First-principles data

At the HSE06 level, ordered SnS$_{0.4}$Se$_{0.6}$ [I4/mmm] (at the lattice parameters of Pb$_{5}$S$_{2}$Se$_{3}$) shows a computed band gap of 0.26 eV.
At the r2SCAN+D3(BJ) level, Se$_{2}$Te [Cmmm] shows a volume of 29.4 Å³ per atom.
At the PBEsol level, Ga4BP5 [I-4] shows a bulk modulus of 97 GPa.
According to DD-r2SCANH+SOC, Mg2CdHgS2Se2 [Pmm2] (+3% biaxial strain in the (010) plane) has a computed band gap of 2.44 eV.
According to PBEsol, Sc3AgAl2 [P4/mmm] (remark: doubtful) has a density of states within about 0.2 eV of the Fermi level of 0.659 states/eV per atom.
According to PET-OMat-S (machine-learned potential), FeB-type BMn [Pnma] (biaxially strained by -2% in the (100) plane) has an energy relative to the unstrained cell of 9.889 meV/atom and a mean in-plane stress, positive in tension of -9.499 GPa.
At the r2SCAN level, Fe2Ni2Tl [R-3m] shows a lowest optical phonon at the zone centre (negative if imaginary) of 133.8 cm⁻¹.
At the PET-OMAD-S (machine-learned potential) level, Mg$_{3}$SeTe$_{3}$Zn [R3m] (remark: without LO-TO splitting) shows a highest zone-center phonon of 298 cm⁻¹.